* Ag6GeSO8 (I41/amd), +3% shear strain between [100] and [001]: MACE-MPA-0 (machine-learned potential) strain energy per atom 0.995 meV/atom, τ_shear 0.721 GPa